Simulation summary

Task: estimate the r2SCAN+rVV10 result for R-3m Sb(01-15) on I41/amd SrCu2O2(101) (remark: this method failed a lab check: work of separation).
Answer: interface separation energy 0.627 J m-2

Task: estimate the r2SCAN+rVV10 result for a film of Na(111) on TaN(10-10) (P-62m), fit 4.
Answer: interface separation energy 1.96 J m-2, shortest interatomic distance across the interface 2.40 Å and Φ(Na) − Φ(TaN) -1.11 eV

Task: estimate the r2SCAN+rVV10 result for a film of monoclinic HfO2(10-1) on SrGd2O4(001).
Answer: interface separation energy 1.74 J m-2, shortest interatomic distance across the interface 2.04 Å and potential step due to the interface dipole 1.19 eV

Q: What does r2SCAN+rVV10 give for Cmcm Zr3AlN(001) on Ccce AuSn4(001)?
A: The interface separation energy is 2.45 J m-2, the shortest interatomic distance across the interface is 2.66 Å and the Φ(Zr3AlN) − Φ(AuSn4) is -0.441 eV.